Bi₂Te₂S (R3̄m) / HSE06+D3 / net magnetic moment 0.00 μB/atom
Lu₁₄Si₁₄O₄₇ (C2/m) / r²SCAN / volume 12.8 Å³/atom
Zr₂HfO₆ (P4₂/nmc) / HSE / calculated band gap 5.85 eV
Y2ScTiGe2 (P42/mmc), interstitial N / r²SCAN / binding energy of one added N atom 3.94 eV / volume that one added N atom takes up 2.2 Å³ / change of the cell's net moment with one N atom added -1.29 μB
CuReO4 (P-3) / r2SCAN+U+rVV10 / net magnetic moment 0.00 μB/atom
Al₄Cu₄Si₇Se₁₈ (C2) / r2SCAN+rVV10 / volume 23.6 Å³/atom
K2Cd3Te4 (Pnma), (100) surface / r2SCAN+rVV10 (remark: may be polar) / surface energy 0.45 J/m2
NbKSe₂ (P6₃/mmc) / r2SCAN+rVV10 / calculated band gap 0.86 eV
sulvanite-type Cu3TaSe4 (P-43m) / r²SCAN / density 6.28 g/cm³ / energy above competing phases -91 meV/atom / cohesive energy 4.31 eV/atom
AlPd₅Na₂I₂Br₂ (I4/mmm) / r²SCAN / net magnetic moment 0.00 μB/atom
Bi₂InZnCs₂ (P4̄m2) / r2SCAN+rVV10 / volume 38.3 Å³/atom
Y₂CF₂ (P3̄m1) / r2SCAN+D4 / volume 14.6 Å³/atom
Ta4B4Sb (Immm), (001) surface / r²SCAN / work function 4.35 eV
ReCa₂NaO₆ (P2₁/c) / r²SCAN / volume 12.4 Å³/atom
Cs2ZrO3 (Cmcm) / r²SCAN / density 5.15 g/cm³ / energy above competing phases -70 meV/atom / cohesive energy 5.26 eV/atom; vs experiment: density = 5.2 g/cm³ (orthorhombic, theoretical (X-ray) density)
BaCu3Al2 (Cmmm) / r²SCAN / shear modulus 31 GPa / Young's modulus 81 GPa